DFT results

optB88-vdW gives orthorhombic HfPb₂ [Cmcm] (remark: doubtful) a density of states within about 0.2 eV of the Fermi level of 0.397 states/eV per atom.

PBEsol predicts that trigonal MgLaNi₂Ga₂ [P3̄m1] (biaxially strained by +2.4% in the (0001) plane) has a density of states within about 0.2 eV of the Fermi level of 0.663 states/eV per atom and a mean in-plane stress, positive in tension of 4.538 GPa.

HSE06 gives tetragonal HfTiZr₄Sn₄ [P4/m] a density of states within about 0.2 eV of the Fermi level of 0.621 states/eV per atom.

vdW-DF-cx gives tetragonal Au₃Ni₄Si [P4/mmm] (pressurized to 9 GPa) a density of states within about 0.2 eV of the Fermi level of 0.802 states/eV per atom.

PBEsol predicts that trigonal NbCo₂NiSi₅ [P3m1] has a density of states within about 0.2 eV of the Fermi level of 0.240 states/eV per atom.

PBEsol predicts that D019 Mn3Ga [P63/mmc] (at 4 GPa) (remark: not the ground state) has a density of states within about 0.2 eV of the Fermi level of 1.478 states/eV per atom, a spin polarisation near the Fermi level of 59.37 % and a largest spin moment on one atom of 0.975 μB. As measured, Mn3Ga (D0_19, P63/mmc) at ambient pressure has an ordered moment of 2.4 μB (for Mn).

LDA gives hexagonal Re [P6₃/mmc] a density of states within about 0.2 eV of the Fermi level of 0.711 states/eV per atom and a mean Fermi velocity of 5.410 10⁵ m/s.

r2SCAN predicts that orthorhombic AuNi₂Sn₂ [Pmma] has a density of states within about 0.2 eV of the Fermi level of 0.413 states/eV per atom.

r²SCAN+rVV10+SOC predicts that tetragonal Au₈Ge [I4/mmm] (remark: doubtful) has a density of states within about 0.2 eV of the Fermi level of 0.307 states/eV per atom.

TM predicts that tetragonal W₂CoNi₄Cu [P4/mmm] has a density of states within about 0.2 eV of the Fermi level of 1.876 states/eV per atom.

PBEsol gives TiRuCo2Si5 [P3m1] a density of states within about 0.2 eV of the Fermi level of 0.296 states/eV per atom.

r2SCAN gives Sr3In2Ge4 [C2/m] (on the lattice of Ba3In2Ge4) a density of states within about 0.2 eV of the Fermi level of 0.089 states/eV per atom.